compound; system; method; remark; Arrhenius activation energy of molecular desorption at 250 °C [eV]; common logarithm of k_des in s⁻¹ for the molecularly adsorbed species leaving intact at 150 °C; common logarithm of k_des in s⁻¹ for the molecularly adsorbed species leaving intact at 250 °C; common logarithm of k_des in s⁻¹ for the molecularly adsorbed species leaving intact at 350 °C
amorphous HfO2 film surface with an areal OH density of 6.7/nm²; "GaCl3 adsorbed on a full inhibitor layer of aniline (bound by aniline + OH* → C6H6N* + H2O; 4.2 per nm²), less one molecule per cell,, in-plane cell area 1.19 nm²"; transition-state theory on rev-vdW-DF2//r²SCAN+rVV10; "not checked against measurements; one patch of a glass that a learned potential made; with estimated vibrations"; 1.00; 6.0; 8.3; 9.8